We ran ωB97M-V//r2SCAN+rVV10 on methoxo(methyl)bis(methylcyclopentadienyl)hafnium adsorbed on SiOCH, modeled as methylated amorphous SiO$_{2}$ with 2.8 Si-CH$_{3}$ and 1.4 OH per nm² (1.45 nm² surface unit cell) (remark: not checked against measurements; one patch of a glass that a learned potential made; the slab may have a lower form) and found that its E$_{ads}$ of the molecule (negative = bound) is -1.16 eV. When tetrakis(dimethylamido)hafnium adsorbed on a full inhibitor layer of pyrrole (bound by pyrrole + OH* → C4H4N* + H2O; 3.3 per nm²), less one molecule per cell, on OH-terminated amorphous HfO$_{2}$ (6.7 OH nm⁻²) (1.19 nm² surface unit cell) is calculated with ωB97M-V//r2SCAN+rVV10 (remark: not checked against measurements; one patch of a glass that a learned potential made), the E$_{ads}$ of the molecule (negative = bound) is -1.37 eV. We ran r2SCAN+rVV10 on bis(tert-butylimido)bis(dimethylamido)molybdenum adsorbed on a full inhibitor layer of acetylacetone (enol) (bound by Hacac + OH* → C5H7O2* + H2O; 3.6 per nm²) on OH-terminated amorphous Al$_{2}$O$_{3}$ (7.2 OH nm⁻²) (1.11 nm² surface unit cell) (remark: not checked against measurements; crowded by its periodic images; one patch of a glass that a learned potential made; the slab has a lower form) and found that its E$_{ads}$ of the molecule (negative = bound) is -0.79 eV. When (benzene)(1,3-cyclohexadiene)ruthenium adsorbed on a full inhibitor layer of butanethiol (bound by BuSH → C4H9S* + ½ H2; 5.7 per nm²) on clean (0001) surface of ruthenium (1.57 nm² surface unit cell) is calculated with rev-vdW-DF2//r2SCAN+rVV10 (remark: not checked against measurements), the E$_{ads}$ of the molecule (negative = bound) is -0.49 eV. We ran r2SCAN+rVV10 on tricarbonyl(1,3-cyclohexadiene)ruthenium adsorbed on a full inhibitor layer of butanal (bound by butanal → C4H8O*; 0.9 per nm²) on amorphous Si$_{3}$N$_{4}$ surface with 4.3 NH$_{2}$ nm⁻² and 4.3 NH nm⁻² (1.16 nm² surface unit cell) (remark: not checked against measurements; one patch of a glass that a learned potential made; the slab has a lower form) and found that its E$_{ads}$ of the molecule (negative = bound) is -0.82 eV. When tetrakis(dimethylamido)zirconium adsorbed on a full inhibitor layer of bis(dimethylamino)dimethylsilane (bound by SiMe2(NMe2)2 → SiC4H12N* + C2H6N*; 1.3 per nm²) on clean (110) surface of tungsten (1.48 nm² surface unit cell) is calculated with optB88-vdW//r2SCAN+rVV10 (remark: not checked against measurements), the E$_{ads}$ of the molecule (negative = bound) is -0.97 eV.